Calculated properties

At the r2SCAN meta-GGA level, an O atom (bonded to 1 Ga and 3 Zn; to 3 Zn without the defect; 1.97 Å from the defect) at interstitial H (charge -1; as a hydroxyl; nearest metals Zn at 2.4 Å, Zn at 2.5 Å, Zn at 2.6 Å, Zn at 2.6 Å and Ga at 3.2 Å) in amorphous gallium zinc oxide with an atomic Ga:Zn ratio of 1:2 (remark: not checked against measurements; a learned potential made the glass; metals trap two of the electrons, and in HSE06 such forms are almost never as stable as charge +1; includes a lasting rearrangement of the glass; without the cell's charged background, about 0.2 eV higher per unit of positive charge; with the core hole its sign may differ) shows an initial-state O 1s binding-energy shift (relative to its element's mean in the defect-free film) of -0.24 eV and an initial-state O 1s binding-energy shift (relative to the same atom without the defect) of 0.54 eV.

According to r2SCAN meta-GGA, an O atom (bonded to 4 Zn; 2.49 Å from the defect) at an O vacancy holding one H (charge -1; as H on metal; the missing O was bonded to 4 Zn; nearest metals Zn at 1.9 Å, Zn at 1.9 Å, Zn at 2.0 Å, Zn at 2.5 Å and In at 3.0 Å) in amorphous indium zinc oxide with an atomic In:Zn ratio of 1:5 (remark: not checked against measurements; a learned potential made the glass; it may ionize in a larger cell; metals trap two of the electrons, and in HSE06 such forms are almost never as stable as charge +1; without the cell's charged background, about 0.2 eV higher per unit of positive charge; with the core hole its sign may differ) has an initial-state O 1s binding-energy shift (relative to its element's mean in the defect-free film) of 0.21 eV and an initial-state O 1s binding-energy shift (relative to the same atom without the defect) of 0.39 eV.

At the r2SCAN meta-GGA level, an O atom (bonded to 2 In and 2 Ga; 3.06 Å from the defect) at interstitial H (charge +1; as a hydroxyl; nearest metals Ga at 2.5 Å, Ga at 2.5 Å, Zn at 2.9 Å, In at 3.0 Å and In at 4.0 Å) in amorphous 1:2:1 indium-gallium-zinc oxide (remark: not checked against measurements; a learned potential made the glass; includes a lasting rearrangement of the glass; without the cell's charged background, about 0.2 eV higher per unit of positive charge; with the core hole its sign may differ) shows an initial-state O 1s binding-energy shift (relative to its element's mean in the defect-free film) of 0.18 eV and an initial-state O 1s binding-energy shift (relative to the same atom without the defect) of 0.07 eV.

At the r2SCAN meta-GGA level, an O atom (bonded to 3 In and 1 Zn; 3.08 Å from the defect) at an O vacancy holding one H (charge +1; as H on metal; the missing O was bonded to 2 In and 1 Ga; nearest metals In at 2.0 Å, Ga at 2.0 Å, In at 2.1 Å, Ga at 3.2 Å and Zn at 3.6 Å) in amorphous 2:1:2 indium-gallium-zinc oxide (remark: not checked against measurements; a learned potential made the glass; includes a lasting rearrangement of the glass; without the cell's charged background, about 0.2 eV higher per unit of positive charge; with the core hole its sign may differ) shows an initial-state O 1s binding-energy shift (relative to its element's mean in the defect-free film) of 0.22 eV and an initial-state O 1s binding-energy shift (relative to the same atom without the defect) of 0.09 eV.

At the r2SCAN meta-GGA level, an O atom (bonded to 1 In and 3 Zn; 3.96 Å from the defect) at an O vacancy with two H 4.3 Å away (charge 0; as two H on metals; the missing O was bonded to 4 In; the metals nearest to the vacant site are In at 2.2 Å, In at 2.7 Å, In at 2.7 Å, In at 2.9 Å and Zn at 3.0 Å) in amorphous indium zinc oxide with an atomic In:Zn ratio of 1:2 (remark: not checked against measurements; a learned potential made the glass; includes a lasting rearrangement of the glass; with the core hole its sign may differ) shows an initial-state O 1s binding-energy shift (relative to its element's mean in the defect-free film) of 0.62 eV and an initial-state O 1s binding-energy shift (relative to the same atom without the defect) of -0.06 eV.

According to r2SCAN meta-GGA, an O atom (bonded to 3 Ga; 3.74 Å from the defect) at interstitial H (charge +1; as a hydroxyl; nearest metals Ga at 2.3 Å, Ga at 2.6 Å, Ga at 2.7 Å, Ga at 2.7 Å and Ga at 2.9 Å) in non-crystalline Ga2O3 (remark: not checked against measurements; a learned potential made the glass; without the cell's charged background, about 0.2 eV higher per unit of positive charge; with the core hole its sign may differ) has an initial-state O 1s binding-energy shift (relative to its element's mean in the defect-free film) of 0.04 eV and an initial-state O 1s binding-energy shift (relative to the same atom without the defect) of 0.08 eV.

According to r2SCAN meta-GGA, an O atom (bonded to 2 In and 2 Zn; 2.83 Å from the defect) at an O vacancy holding two H (charge 0; as two H on metals; the missing O was bonded to 4 In; nearest metals In at 2.1 Å, In at 2.3 Å, In at 2.4 Å, In at 2.8 Å and Zn at 3.7 Å) in amorphous In-Zn oxide (In:Zn = 2:1) (remark: not checked against measurements; a learned potential made the glass; with the core hole its sign may differ) has an initial-state O 1s binding-energy shift (relative to its element's mean in the defect-free film) of 0.01 eV and an initial-state O 1s binding-energy shift (relative to the same atom without the defect) of 0.22 eV.

According to r2SCAN meta-GGA, an O atom (bonded to 2 Ga and 1 Zn; 3.92 Å from the defect) at interstitial H (charge -1; as a hydroxyl; nearest metals Ga at 2.5 Å, Zn at 2.5 Å, Zn at 2.5 Å, Ga at 3.0 Å and Ga at 3.0 Å) in amorphous gallium zinc oxide with an atomic Ga:Zn ratio of 2:1 (remark: not checked against measurements; a learned potential made the glass; metals trap two of the electrons; includes a lasting rearrangement of the glass; without the cell's charged background, about 0.2 eV higher per unit of positive charge; with the core hole its sign may differ) has an initial-state O 1s binding-energy shift (relative to its element's mean in the defect-free film) of 0.14 eV and an initial-state O 1s binding-energy shift (relative to the same atom without the defect) of 0.09 eV.

At the r2SCAN meta-GGA level, an O atom (bonded to 2 In and 2 Zn; 2.77 Å from the defect) at interstitial H (charge +1; as a hydroxyl; nearest metals Ga at 2.6 Å, In at 2.7 Å, In at 2.8 Å, In at 2.9 Å and Zn at 3.3 Å) in amorphous 5:1:6 indium-gallium-zinc oxide (remark: not checked against measurements; a learned potential made the glass; without the cell's charged background, about 0.2 eV higher per unit of positive charge; with the core hole its sign may differ) shows an initial-state O 1s binding-energy shift (relative to its element's mean in the defect-free film) of -0.26 eV and an initial-state O 1s binding-energy shift (relative to the same atom without the defect) of 0.07 eV.

According to r2SCAN meta-GGA, an O atom (bonded to 1 In and 3 Zn; 2.74 Å from the defect) at an O vacancy holding one H (charge -1; as H on metal; the missing O was bonded to 1 In and 3 Zn; nearest metals In at 1.7 Å, Zn at 1.9 Å, Zn at 2.0 Å, Zn at 2.2 Å and Zn at 3.1 Å) in amorphous In-Zn oxide (In:Zn = 1:3) (remark: not checked against measurements; a learned potential made the glass; it may ionize in a larger cell; metals trap two of the electrons, and in HSE06 such forms are almost never as stable as charge +1; without the cell's charged background, about 0.2 eV higher per unit of positive charge; with the core hole its sign may differ) has an initial-state O 1s binding-energy shift (relative to its element's mean in the defect-free film) of -0.14 eV and an initial-state O 1s binding-energy shift (relative to the same atom without the defect) of -0.18 eV.

At the r2SCAN meta-GGA level, an O atom (bonded to 1 In and 2 Ga; 3.67 Å from the defect) at interstitial H (charge +1; as a hydroxyl; nearest metals Ga at 2.5 Å, In at 2.7 Å, In at 2.8 Å, Ga at 3.1 Å and In at 3.1 Å) in amorphous indium gallium oxide with an atomic In:Ga ratio of 2:1 (remark: not checked against measurements; a learned potential made the glass; includes a lasting rearrangement of the glass; without the cell's charged background, about 0.2 eV higher per unit of positive charge; with the core hole its sign may differ) shows an initial-state O 1s binding-energy shift (relative to its element's mean in the defect-free film) of -0.36 eV and an initial-state O 1s binding-energy shift (relative to the same atom without the defect) of 0.29 eV.

According to r2SCAN meta-GGA, an O atom (bonded to 3 In; 1.81 Å from the defect) at interstitial H (charge -1; as a hydroxyl; nearest metals In at 2.6 Å, In at 2.7 Å, In at 2.7 Å, In at 3.0 Å and In at 3.1 Å) in amorphous 4:1:1 indium-gallium-zinc oxide (remark: not checked against measurements; a learned potential made the glass; it may ionize in a larger cell; metals trap two of the electrons, and in HSE06 such forms are almost never as stable as charge +1; without the cell's charged background, about 0.2 eV higher per unit of positive charge; with the core hole its sign may differ) has an initial-state O 1s binding-energy shift (relative to its element's mean in the defect-free film) of -0.52 eV and an initial-state O 1s binding-energy shift (relative to the same atom without the defect) of 0.11 eV.